Computed values

Crystal; Space group; Functional; Result
CaMgIn₄; Immm, orthorhombic; r²SCAN; "plasma frequency 4.79 eV; root mean square (RMS) electron velocity on the Fermi surface 8.16 ×10⁵ m/s; λ × ρ0 18.8 ×10⁻¹⁶ Ω m²; minimum unscreened plasma frequency 4.32 eV; maximum plasma energy ħω_p 5.25 eV; ρ0λ along the best axis 16.1 ×10⁻¹⁶ Ω m²"
Ra2ScTaO6; Fm-3m; r²SCAN; "mean net atomic charge of Ra from Bader analysis 1.61 e; mean net atomic charge of Sc from Bader analysis 2.11 e; mean net atomic charge of Ta from Bader analysis 2.96 e; mean net atomic charge of O from Bader analysis -1.38 e"
ordered Ba₂NI₀.₂Cl₀.₈; R-3m, rhombohedral; r2SCAN+rVV10; "mean net atomic charge of Ba from Bader analysis 1.35 e; mean net atomic charge of N from Bader analysis -1.86 e; mean net atomic charge of I from Bader analysis -0.79 e; mean net atomic charge of Cl from Bader analysis -0.85 e"
KCoTaS3; P21/m; r²SCAN; "Co quadrupolar coupling constant CQ (absolute value) 39.2 MHz; highest Co NQR frequency 8.19 MHz; EFG tensor eigenvalue Vzz for Ta -11.5 ×10²¹ V/m²; Ta quadrupolar asymmetry parameter ηQ 0.27; Ta quadrupolar coupling constant CQ (absolute value) 878 MHz; highest Ta NQR frequency 187 MHz"